Simulation summary

Ca2NbO4 (space group Pbca) by r2SCAN -> G 52 GPa, Young modulus 138 GPa
TlBa2SmO5 (space group Pnma) by r2SCAN (remark: 4f moments left out) -> magnetic moment 0.0 μB per atom
NaAlSi(0001) (space group P63/mmc) by r2SCAN -> surface formation energy 0.4 J/m²
Ti5H4S2 (space group I4/mmm) by PBEsol -> magnetic moment 0.0 μB per atom
CaSiN2 (space group I-42d), point defect B_Si by r²SCAN, against HSE06's band edges -> donor level below the CBM 4.02 eV, boron acceptor binding energy relative to the top of the valence band 1.62 eV, deepest defect transition level, from the nearer of the VBM and CBM 1.62 eV
CrSiTeO8(0 0 1) (space group P-1) by r²SCAN+rVV10 -> electron affinity (semilocal DFT) 6.44 eV, semilocal ionization energy 9.13 eV
Mn6Si2B (space group P-62m), point defect H_i by r2SCAN (remark: in a cell of 18 atoms) -> single-atom hydrogen binding energy in the host -0.12 eV, relaxation volume of one H interstitial 2.8 Å³
YSc3Pt4Sb4 (space group P-43m) by r²SCAN+rVV10 -> bulk modulus B 123 GPa
Rb2Mg7Te8 (space group P-4m2) by r²SCAN+rVV10 -> average surface energy of the equilibrium crystal shape 0.33 J/m², Wulff area fraction of the main facet family 52 %, flatness of the Wulff construction 2.35, elongation of the equilibrium crystal shape 1, ECS sphericity 0.79, formation energy at a particle size of 5 nm -0.944 eV atom⁻¹
Al38VN39 (space group P31m) by HSE06 -> calculated band gap 3.1 eV
ScTiNiSi2(0 1 1) (space group Pmmn), NM calculation by r2SCAN -> surface formation energy 1.8 J/m²
MnGaO3(1 1 1) (space group Ibca) by r2SCAN -> surface formation energy 1.0 J/m²
CuVO2 (space group C2/m) by r²SCAN+U (remark: the magnetic order is undecided) -> largest atom-resolved magnetic moment 1.52 μ_B, saturation magnetization 0.00 T
Ti2BN (space group Cmcm), (101) surface by r2SCAN -> work function φ 3.6 eV
La3SmNi4 (space group Pmm2) by r2SCAN (remark: 4f moments left out) -> magnetic moment 0.0 μB per atom
GaAlN2 (space group Pna21) by HSE06 with spin-orbit coupling where it matters, at 300 K -> valence-band DOS effective mass md* from HSE06 1.60 m0
Ti3O4 (space group Pm-3m), (110) surface by r²SCAN+rVV10 -> surface formation energy 1.4 J/m²
Fe2Ir3(01-15) (space group R-3m) by r2SCAN -> work function φ 5.2 eV
Sc2Rh3Bi2 (space group I4/mmm) by r2SCAN -> bulk modulus B 64 GPa
ZnAl4SiAs6 (space group I-42d) by HSEsol -> magnetic moment 0.0 μB per atom
perovskite YGaO3 (space group Pnma) by r²SCANh -> formation energy per atom -3.0 eV atom⁻¹
Ti2Ru8AlSi5 (space group P4/mmm) by r2SCAN -> formation energy per atom -0.8 eV atom⁻¹
InO (space group I4/mmm) by r2SCAN -> G 27 GPa, Young modulus 75 GPa
beta-NiAs2 by r2SCAN -> density ρ 7.10 g/cm³, formation energy with respect to competing phases -55 meV per atom, energy of cohesion 3.74 eV atom⁻¹, DOS at EF 0.39 per eV per atom; vs measured: density 7.1 g/cm³ (rammelsbergite, specific gravity of natural mineral, ±0.1)